Calculated properties

fluorite-type CoSi2 (Fm-3m), (111) surface, 12.3 Å film
functional: DFT-PBEsol
E_surf: 1.7 J/m²

Hf2CrN3 (P-3m1), (10-10) slab, 8.2-Å-thick slab
functional: DFT-PBE
E_surf: 2.4 J/m²

ordered In0.4Ga0.6Sb (Imm2), (1 0 0) slab, 4.4-Å-thick slab
functional: DFT (r2SCAN)
E_surf: 0.4 J/m²

HfN (hafnium nitride) (P63/mmc), (10-10) slab, 8.1-Å-thick slab
functional: DFT-PBEsol
E_surf: 2.4 J/m²

WMoO4 (Cmmm), (010) surface, 14.0 Å film
functional: DFT (r2SCAN)
remark: doubtful: it includes the strain energy of another functional's geometry
E_surf: 1.5 J/m²

cubic silver(I) oxide, (1 1 1) slab, 10.9-Å-thick slab
functional: BLYP
remark: doubtful: it includes the strain energy of another functional's geometry
E_surf: 0.3 J/m²

hexagonal niobium disilicide, (0001) slab, 6.6-Å-thick slab
functional: DFT-PBEsol
E_surf: 2.5 J/m²

Ga3AlN2P2 (Cm), (0 1 0) slab, 5.3-Å-thick slab
functional: r2SCAN+D3(BJ)
remark: doubtful: it includes the strain energy of another functional's geometry
E_surf: 1.3 J/m²

D019 MoCo3 (P63/mmc), (0001) surface, 8.2 Å film
functional: MACE-MPA-0 (machine-learned potential)
E_surf: 2.5 J/m²

Y2ScGaN4 (R3m), (11-20) slab, 6.6-Å-thick slab
functional: DFT-PBE
remark: doubtful: it includes the strain energy of another functional's geometry
E_surf: 1.7 J/m²

Ga3AlP2As2 (Cm), (0 1 0) slab, 3.9-Å-thick slab
functional: DFT-PBE
remark: doubtful: it includes the strain energy of another functional's geometry
E_surf: 0.5 J/m²

baddeleyite titanium dioxide, (0 0 1) slab, 7.4-Å-thick slab
functional: SevenNet-0 (machine-learned potential)
remark: doubtful: the cells may differ in a second way, such as a distortion that only some of them made, so their differences needn't come from the stated change
E_surf: 0.6 J/m²
expt.: TiO2 (rutile, P42/mnm): mean surface energy 2.2 J/m² (calorimetry)

BaScO2I (Cmcm), (1 0 0) slab, 9.1-Å-thick slab
functional: SevenNet-l3i5+D3(BJ) (machine-learned potential)
E_surf: 1.1 J/m²

B1 magnesium oxide, (0 0 1) slab, 6.4-Å-thick slab
functional: rigid-ion Morse (force field)
E_surf: 1.1 J/m²
expt.: surface energy 1.2 J/m² ((001) face, extrapolated to 0 K, cleavage or contact angle)

CdO (P42/mnm), (001) surface, 5.4 Å film
functional: r2SCAN+rVV10
E_surf: 1.3 J/m²
expt.: CdO (Fm-3m): mean surface energy 0.5 J/m² (rough surface enthalpy from heat of dissolution of powder, heat of solution calorimetry)

Ga3As2P (I-4m2), (1 0 0) slab, 8.0-Å-thick slab
functional: PET-OMAD-S (machine-learned potential)
E_surf: 0.7 J/m²

ordered Cd0.5Zn0.5O (Pmn21), (0 1 0) slab, 12.2-Å-thick slab
functional: DFT (r2SCAN)
E_surf: 2.3 J/m²

TaWMoP3 (Amm2), (0 1 0) slab, 6.5-Å-thick slab
functional: DFT (r2SCAN)
remark: doubtful: it includes the strain energy of another functional's geometry
E_surf: 2.5 J/m²

Ta2WRu (P4/mmm), (1 1 0) slab, 11.2-Å-thick slab
functional: WC
remark: doubtful: it includes the strain energy of another functional's geometry
E_surf: 3.2 J/m²

HgSO4 (mercuric sulfate) (Pmn21), (1 0 0) slab, 9.8-Å-thick slab
functional: DFT (LDA)
E_surf: 0.5 J/m²

chalcopyrite magnesium germanium phosphide, (1 1 0) slab, 6.2-Å-thick slab
functional: SCAN
remark: doubtful: it includes the strain energy of another functional's geometry
E_surf: 0.9 J/m²

LaIrSi3 (I4mm), (100) surface, 4.3 Å film
functional: DFT-PBEsol
E_surf: 1.5 J/m²

zinc-blende ZnS (F-43m), (1 1 0) slab, 9.5-Å-thick slab
functional: PBE+D3(BJ)
E_surf: 0.7 J/m²

Ta2CS (R-3m), (11-20) slab, 8.1-Å-thick slab
functional: DFT (r2SCAN)
E_surf: 2.1 J/m²